Calculated properties

crystal & space group & case & theory & longest Ti bond length in the first coordination shell [Å] & mean lateral strain ε$_{lat}$ [%] \\
\hline
ZrTiSi4 & F222 & +1.6% uniaxial strain along [010] & PBE & 3.323 & -0.138 \\